Calculated properties

* TaSi4C5 (P3m1): HSE06 theoretical VBM–CBM gap 0.00 eV